- Ba8PbGeP2 (P4/mmm), 1 + 1 superlattice: WC mean density of states in a window of roughly ±0.4 eV centred on E<sub>F</sub> 0.648 states/eV per atom
- Ge1 Mo2 Nb1 Si1 Zr1 (P2<sub>1</sub>, monoclinic), 2/2 superlattice: r²SCAN mean density of states in a window of roughly ±0.4 eV centred on E<sub>F</sub> 0.570 states/eV per atom
- C2 Cr1 Mo2 N2 Ti1 (P3m1, trigonal), 1/1 superlattice: r²SCAN mean density of states in a window of roughly ±0.4 eV centred on E<sub>F</sub> 0.351 states/eV per atom, electron spin polarization in an energy window around E<sub>F</sub> -7.35 %, maximum atom-resolved spin moment 0.557 Bohr magnetons
- Lu2BiO2 (I4/mmm): PBEsol mean density of states in a window of roughly ±0.4 eV centred on E<sub>F</sub> 0.112 states/eV per atom
- CaCuAuSn2 (P2/c), 2 + 2 superlattice: HSE06 mean density of states in a window of roughly ±0.4 eV centred on E<sub>F</sub> 0.318 states/eV per atom
- Pb1 S3 Ti1 (Pm-3m, cubic): SCAN mean density of states in a window of roughly ±0.4 eV centred on E<sub>F</sub> 0.244 states/eV per atom
- Pt1 W1 (Pmma, orthorhombic): r2SCAN-L mean density of states in a window of roughly ±0.4 eV centred on E<sub>F</sub> 0.593 states/eV per atom
- Au1 Ba4 Cu1 Pt2 (R3m, rhombohedral), 2/2 superlattice: r²SCAN mean density of states in a window of roughly ±0.4 eV centred on E<sub>F</sub> 0.677 states/eV per atom
- MoRh (P4/mmm): PBEsol mean density of states in a window of roughly ±0.4 eV centred on E<sub>F</sub> 0.618 states/eV per atom
- Co1 Ge1 Si1 V1 (P2<sub>1</sub>/m, monoclinic), 2/2 superlattice: LDA mean density of states in a window of roughly ±0.4 eV centred on E<sub>F</sub> 0.809 states/eV per atom
- Al3 Ga3 Pd4 (P2/m, monoclinic), 1/1 superlattice: HSE06 mean density of states in a window of roughly ±0.4 eV centred on E<sub>F</sub> 0.201 states/eV per atom
- O2 Pb3 Sn2 Sr3 (R-3m, rhombohedral), 1/1 superlattice: WC mean density of states in a window of roughly ±0.4 eV centred on E<sub>F</sub> 0.318 states/eV per atom
- vanadium disilicide (VSi<sub>2</sub>) (I4/mmm, tetragonal): BLYP mean density of states in a window of roughly ±0.4 eV centred on E<sub>F</sub> 0.431 states/eV per atom
- PdCuTe2Se2 (P2), 2 + 2 superlattice: TASK mean density of states in a window of roughly ±0.4 eV centred on E<sub>F</sub> 0.469 states/eV per atom
- Ag2 Cu2 Sc1 Sn1 (Imm2, orthorhombic), 1/1 superlattice: SCAN mean density of states in a window of roughly ±0.4 eV centred on E<sub>F</sub> 0.521 states/eV per atom
- Al1 In1 Rh2 (P-3m1, trigonal), 3/3 superlattice: r²SCAN mean density of states in a window of roughly ±0.4 eV centred on E<sub>F</sub> 0.398 states/eV per atom